Calculated properties

We ran DFT (r2SCAN) on Zr3O2 (R3m) and found that its net magnetic moment μ is 0.00 μ_B/atom. We ran r2SCAN+rVV10 on IrAsO5 (P-1) and found that its net magnetic moment μ is 0.00 μ_B/atom. We ran DFT (PBEsol) on Ir2TaGa (I4/mmm) and found that its net magnetic moment μ is 0.00 μ_B/atom. We ran r2SCAN+U on CsFeO2 (P42/ncm) and found that its net magnetic moment μ is 0.00 μ_B/atom.